hexagonal boron nitride, B_N–B_N center, at the measured lattice, charge -1, spin 1/2, about Cs symmetry, nucleus: B with 4 B at 1.56 to 1.82 Å, part of the defect and with the most spin, mean of 2 alike by hybrid DFT (HSE06) (remark: in a test radical the isotropic part was over 25% off the all-electron value) => isotropic ¹¹B hyperfine coupling a -5.52 MHz, axial ¹¹B hyperfine coupling b (A∥ = a + 2b) 12.8 MHz